Calculated properties

compound  symmetry  system  functional  remark  result
B2 C1 U1  R-3m  -  DFT (r2SCAN)  doubtful  mean atomic volume 11 Å³ per atom
O1 Zn1  P3m1  +2.4% (0001) biaxial strain  DFT (r2SCAN)  -  relative change in the (0001) interplanar spacing -2.423 %
Co3 Cu1 Ta1 Ti1  R3m  -  r2SCAN+rVV10  doubtful: the cells may be in different spin or electronic states, so their differences needn't come from the stated change  mean atomic volume 12 Å³ per atom
P3 Y2 Zr1  P-3m1  -  optB86b-vdW  -  theoretical VBM–CBM gap 0.0 eV
Xe  P6_3/mmc  -  PET-OMat-S+D3(BJ) (machine-learned potential)  -  mean atomic volume 63 Å³ per atom
Co8 Fe4 Ge1 Si3  Pm-3m  -  optB88-vdW+SOC  -  magnetic moment 1.3 μ_B/atom
VPd7  I4/mmm  -  vdW-DF3-opt2  doubtful: the average over energy may be far from the value at the Fermi level itself, and can even change the other way  DOS within ~0.2 eV of EF 1.027 states/eV per atom
Mo5Al2C2N  R-3m  at 10 GPa  DFT (PBEsol)  -  DOS within ~0.2 eV of EF 0.757 states/eV per atom
C1 Co1 Ge1 Sc1  Pmc2_1  -  DFT (LDA)  -  DOS within ~0.4 eV of EF 0.583 states/eV per atom
Hf1 Se8 Ta1 Zr2  P2/m  under uniaxial strain of +0.8% in the [100] direction  r2SCAN+D3(BJ)  -  DOS within ~0.4 eV of EF 0.297 states/eV per atom; energy relative to the unstrained structure 0.559 meV atom⁻¹; tension-positive uniaxial stress 0.947 GPa
As1 P1 Ta1  P2/c  -  DFT (LDA)  -  theoretical VBM–CBM gap 0.0 eV
Ga4 Ge1 S1 Te6  P-3m1  -  OFR2  -  DOS within ~0.4 eV of EF 0.404 states/eV per atom